Computed values

With optPBE-vdW, we obtain for InGe<sub>2</sub>SbSe<sub>5</sub> (space group #156) an E<sub>f</sub> of -0.30 eV/atom.

With HSE06 hybrid DFT, we obtain for silver(I) dicyanamide (space group #62) (ε_[001] = -3%, uniaxial) a theoretical bandgap of 5.00 eV.